Calculated properties

According to LAK with a full core hole on r2SCAN geometries, an O atom (neighbours Ga at 1.81 Å (which has 4 O), Ga at 1.94 Å (5 O), In at 2.29 Å (6 O), In at 2.29 Å (6 O)) in a-InGaZnO4 (cooling rate 3 K/ps) (pristine structure from quench run 8, 1 eV line broadening, absolute energy scale set by the measured peak of ZnO) (remark: such values missed their lab check; a learned potential made the glass) has an O K-edge XANES onset energy at σ = 0.25 Mb of 532.57 eV, a center of gravity of the O K-edge absorption from 528 to 548 eV of 538.96 eV, a 1st peak energy in O K-XANES (of 2 peaks) of 535.5 eV and an E_peak (O K-edge XAS, 2nd of 2 peaks) of 537.8 eV.